First-principles data

r²SCAN run on rhombohedral Ga₂Fe₃(022̄1) slab (R3̄m, no. 166) (remark: perhaps lowered by a distortion) finished: surface energy σ = 1.58 J/m²
HSE run on tetragonal NiCsO₂ (P4₁2₁2, no. 92) finished: maximum on-site magnetic moment = 1.92 Bohr magnetons, magnetization = 0.00 T, energy advantage of parallel spin alignment over the best alternative arrangement = -271.1 meV per magnetic atom
r²SCAN run on hexagonal Be₃MgCsF₉ (P6̄c2, no. 188) finished: mass density = 3.07 g/cm^3, energy relative to competing phases = -7 meV/atom, E_coh = 5.11 eV/atom
r²SCAN run on KBaNbMoO6 (Fddd) finished: formation energy per atom = -2.72 eV/atom
r²SCAN run on hexagonal ReTa₂Hf₄C₃N₂(0001) slab (P6₃/mmc, no. 194) finished: surface energy σ = 2.79 J/m²
HSE run on half-Heusler NiYSb finished: calculated smallest valence-to-conduction band separation at the same k-point = 1.50 eV, calculated E_g^SOC = 0.38 eV
r2SCAN+rVV10 run on orthorhombic NiMg₂P₂ (Pnma, no. 62) finished: formation energy per atom = -0.49 eV/atom
r2SCAN+DMFT at 600 K with a fixed double counting run on cubic Al₃Mn₂ (P4₁32, no. 213), double counting: fixed, bands: r2scan, kelvin: 600 finished: minimum of the magnetic-ion character at the VBM and at the CBM (DMFT, 0 if gapless or if the gap is set by a wide band) = 0.00 %
r²SCAN run on monoclinic CoFeGe₂ (P2₁, no. 4) finished: maximum on-site magnetic moment = 1.95 Bohr magnetons, magnetization = 0.00 T, abs(P(E_F)) = 0.00 %, energy advantage of parallel spin alignment over the best alternative arrangement = -27 meV per magnetic atom
HSE run on trigonal Al₇In₅O₁₈ (P3̄1m, no. 162) finished: calculated bandgap = 4.29 eV
r2SCAN+U run on tetragonal CuB₂O₄ (P4₂/mnm, no. 136) finished: formation energy per atom = -2.03 eV/atom
a photovoltaic cell's simulation (drift-diffusion, with HSE06's gap and AMSET on r2SCAN's bands) run on Cs3LaBi2Se6 (C2/m), light: 520, lifetime: 1, gap: HSE06, bands: semilocal finished: η_PV (520 nm laser illumination) = 27.3 %, V_oc under 520 nm laser irradiation = 1.45 V, short-circuit current per unit incident power under 520 nm laser illumination = 264 mA/W, FF (laser, λ = 520 nm) = 71 %